Calculated properties

HSE run on TiNbWAl (I4/mmm) finished: mean density of states in a window of roughly ±0.4 eV centred on EF = 0.416 states/eV per atom, shear modulus (VRH average) = 59.37 GPa, aggregate Young's modulus Y (VRH) = 160.1 GPa, frequency of the highest optical mode at Γ in the computed cell = 344.2 cm⁻¹, Ti2WAl–Nb2WAl mixing energy (P4/mmm endmembers as reference) = -24.99 meV per atom, polycrystalline Poisson's ratio ν (Hill average) = 0.348
GGA-PBEsol run on CaZn (Pm-3m) finished: mean density of states in a window of roughly ±0.4 eV centred on EF = 0.666 states/eV per atom, frequency of the highest optical mode at Γ in the computed cell = 182.6 cm⁻¹
LDA run on CaAg2Se4 (I41/a) finished: mean density of states in a window of roughly ±0.4 eV centred on EF = 0.344 states/eV per atom
r²SCAN run on HfZr2C (C2/c) finished: mean density of states in a window of roughly ±0.4 eV centred on EF = 0.782 states/eV per atom, frequency of the highest optical mode at Γ in the computed cell = 569.1 cm⁻¹, Zr3C–Hf3C mixing energy (Immm endmembers as reference) = 9.553 meV per atom
r2SCAN+rVV10 run on MgIr3 (Imm2) finished: mean density of states in a window of roughly ±0.4 eV centred on EF = 0.519 states/eV per atom
vdW-DF3-opt1 run on TaMo4 (I4/mmm) finished: mean density of states in a window of roughly ±0.4 eV centred on EF = 0.521 states/eV per atom
LDA run on CaPd2Pb (Immm) finished: mean density of states in a window of roughly ±0.4 eV centred on EF = 0.475 states/eV per atom
HSE run on Y4FeRuNi2 (I4/mmm) finished: mean density of states in a window of roughly ±0.4 eV centred on EF = 0.312 states/eV per atom, shear modulus (VRH average) = 55.53 GPa, aggregate Young's modulus Y (VRH) = 139.4 GPa, polycrystalline Poisson's ratio ν (Hill average) = 0.255, speed of sound (longitudinal, polycrystalline) = 4.976 km s⁻¹, polycrystalline shear wave velocity = 2.852 km s⁻¹
LDA run on Ga2PN (P4/mmm) finished: mean density of states in a window of roughly ±0.4 eV centred on EF = 0.389 states/eV per atom, frequency of the highest optical mode at Γ in the computed cell = 406.2 cm⁻¹
HSE run on AgGeSb (P213) (remark: doubtful: this method may have relaxed the cell to another structure than the given one) finished: mean density of states in a window of roughly ±0.4 eV centred on EF = 0.388 states/eV per atom
GGA-PBEsol run on YCoC (P42/mmc) finished: mean density of states in a window of roughly ±0.4 eV centred on EF = 0.679 states/eV per atom, DOS spin polarization near EF = -22.18 %, maximum spin magnetic moment on a single atom = 0.330 μB
GGA-PBEsol run on Ti2Al5Ag (Amm2) finished: mean density of states in a window of roughly ±0.4 eV centred on EF = 0.562 states/eV per atom, shear modulus (VRH average) = 62.79 GPa, aggregate Young's modulus Y (VRH) = 159.1 GPa, frequency of the highest optical mode at Γ in the computed cell = 355.5 cm⁻¹, maximum spin magnetic moment on a single atom = 0.162 μB, TiAg3–TiAl3 mixing energy (P63/mmc endmembers as reference) = -48.65 meV per atom
r²SCAN run on TiMoGeC3 (P3m1), -0.8% (0001) biaxial strain finished: mean density of states in a window of roughly ±0.4 eV centred on EF = 0.168 states/eV per atom, E_strained − E_unstrained = 1.870 meV per atom, average in-plane stress (tensile positive) = -2.994 GPa
r2SCAN+rVV10 run on Nb3VSe2 (P4mm) finished: mean density of states in a window of roughly ±0.4 eV centred on EF = 0.569 states/eV per atom
r²SCAN run on CuAl2-type Zr2Ni finished: mean density of states in a window of roughly ±0.4 eV centred on EF = 1.065 states/eV per atom
HSE run on ZrCuNi3Ga (R3m) finished: mean density of states in a window of roughly ±0.4 eV centred on EF = 0.486 states/eV per atom, frequency of the highest optical mode at Γ in the computed cell = 371.2 cm⁻¹
rVV10 run on Ti2S3Te (Pmn21) finished: mean density of states in a window of roughly ±0.4 eV centred on EF = 0.429 states/eV per atom, shear modulus (VRH average) = 13.84 GPa, aggregate Young's modulus Y (VRH) = 36.40 GPa, polycrystalline Poisson's ratio ν (Hill average) = 0.315
r²SCAN run on Co3Pt6CuNi2 (C2/m) finished: mean density of states in a window of roughly ±0.4 eV centred on EF = 0.845 states/eV per atom, DOS spin polarization near EF = -60.10 %, frequency of the highest optical mode at Γ in the computed cell = 249.6 cm⁻¹, maximum spin magnetic moment on a single atom = 2.082 μB, CoPt2Cu–CoPt2Ni mixing energy (R-3m endmembers as reference) = 9.672 meV per atom
GGA-PBEsol run on ZnTe (P63/mmc) finished: mean density of states in a window of roughly ±0.4 eV centred on EF = 0.329 states/eV per atom
optB88-vdW run on PtGe3Se4Te4 (Cm) finished: mean density of states in a window of roughly ±0.4 eV centred on EF = 0.548 states/eV per atom
GGA-PBEsol run on Al3Co4Si4 (I-43m), with the lattice vectors of Mg3Co4Si4 finished: mean density of states in a window of roughly ±0.4 eV centred on EF = 0.436 states/eV per atom
GGA-PBEsol run on Y2Zn4Al3Ga (C222) finished: mean density of states in a window of roughly ±0.4 eV centred on EF = 0.264 states/eV per atom, shear modulus (VRH average) = 56.33 GPa, aggregate Young's modulus Y (VRH) = 139.6 GPa, frequency of the highest optical mode at Γ in the computed cell = 329.8 cm⁻¹, YZn2Ga2–YZn2Al2 mixing energy (I4/mmm endmembers as reference) = -1.357 meV per atom, polycrystalline Poisson's ratio ν (Hill average) = 0.239
GGA-PBEsol run on Ta5Co (P2/m) (remark: doubtful: it relaxed to a cell whose proportions differ from the given one's by over 8%) finished: mean density of states in a window of roughly ±0.4 eV centred on EF = 0.822 states/eV per atom, DOS spin polarization near EF = 2.13 %, frequency of the highest optical mode at Γ in the computed cell = 196.6 cm⁻¹, maximum spin magnetic moment on a single atom = 0.683 μB
LDA run on ZrTiNi4Si4 (Cmmm) finished: mean density of states in a window of roughly ±0.4 eV centred on EF = 0.644 states/eV per atom, frequency of the highest optical mode at Γ in the computed cell = 538.5 cm⁻¹, ZrNi2Si2–TiNi2Si2 mixing energy (I4/mmm endmembers as reference) = 9.803 meV per atom